- Rh5Zn intermetallic (P4/mmm), (101) surface, 5.2 Å film: DFT (LDA) work function 5.09 eV
- Ta2Rh3 intermetallic (Fdd2), (010) surface, 6.6 Å film: HSE12s work function 4.47 eV
- Ta3Mo4 intermetallic (R-3m), (0001) surface, 6.5 Å film: r²SCAN+SOC work function 3.73 eV
- molybdenum ditelluride, vanadium replacing Mo in a sheet, 1 in 12: DFT-PBEsol work function 4.95 eV
- (100) ordered W0.5Mo0.5 surface (P4/nmm), 4.4 Å film: DFT-r2SCAN work function 4.50 eV
- palladium copper bromide (PdCuBr6) (C2/m), atomically thin sheet, 2 layers: DFT (LDA) (remark: doubtful) work function 6.16 eV
- Mg2HfZn3 intermetallic, (101)-oriented film, about 12 Å thick ({310} on the underlying cubic axes): optB88-vdW work function 3.34 eV
- Sc2HfIr2 intermetallic (P-3m1), (11-20) surface, 6.7 Å film: r²SCAN+SOC work function 3.82 eV